Ga3ScO6 [R-3], R-3 order with 29% unlike pairs by GFN1-xTB (tight binding) → relative energy E_rel (reference: R3 ordering) 81.60 meV atom⁻¹
InO6TlV2 [R-3], R-3 order with 0% unlike pairs by GGA-PBE → relative energy E_rel (reference: R3 ordering) 13.45 meV atom⁻¹
Al2GaO6Sc [R32], R32 order with 25% unlike pairs by HSE03 (remark: doubtful: it includes the strain energy of another functional's geometry) → relative energy E_rel (reference: R3 ordering) 11.29 meV atom⁻¹
Al3O6Sc [R32], R32 order with 50% unlike pairs by GGA-PBE (remark: doubtful: it includes the strain energy of another functional's geometry) → relative energy E_rel (reference: R3 ordering) 32.34 meV atom⁻¹
Al3GaO6 [R-3], R-3 order with 12% unlike pairs by MACE-MPA-0 (machine-learned potential) → relative energy E_rel (reference: R3 ordering) 2.711 meV atom⁻¹
Ga3InO6 [R-3], R-3 order with 50% unlike pairs by r²SCAN → relative energy E_rel (reference: R3 ordering) 10.19 meV atom⁻¹
AsLi2O6Sb [R-3], R-3 order with 100% unlike pairs by r²SCAN → relative energy E_rel (reference: R3 ordering) 1.120 meV atom⁻¹
GaIn3O6 [R32] by MACE-MPA-0 (machine-learned potential) → relative energy E_rel (reference: R3 ordering) 0.146 meV atom⁻¹
Sc3GaO6 [R32], R32 order with 50% unlike pairs by vdW-DF-cx (remark: doubtful: it includes the strain energy of another functional's geometry) → relative energy E_rel (reference: R3 ordering) 5.123 meV atom⁻¹
In3O6Sc [R-3], R-3 order with 12% unlike pairs by SevenNet-0 (machine-learned potential) → relative energy E_rel (reference: R3 ordering) -8.095 meV atom⁻¹
AlGa3O6 [R32], R32 order with 50% unlike pairs by GFN1-xTB (tight binding) → relative energy E_rel (reference: R3 ordering) 6.349 meV atom⁻¹
CdP2S6Sn [R-3], R-3 order with 100% unlike pairs by DFT-LDA (remark: doubtful: it includes the strain energy of another functional's geometry) → relative energy E_rel (reference: R3 ordering) 2.615 meV atom⁻¹
Al2GaInO6 [R32], R32 order with 0% unlike pairs by SevenNet-0 (machine-learned potential) → relative energy E_rel (reference: R3 ordering) 0.862 meV atom⁻¹
GaInO6Sc2 [R32], R32 order with 100% unlike pairs by DFT-LDA (remark: doubtful: it includes the strain energy of another functional's geometry) → relative energy E_rel (reference: R3 ordering) 23.19 meV atom⁻¹
Mg2O6SiTi [R-3], R-3 order with 0% unlike pairs by GGA-PBEsol → relative energy E_rel (reference: R3 ordering) 1.391 meV atom⁻¹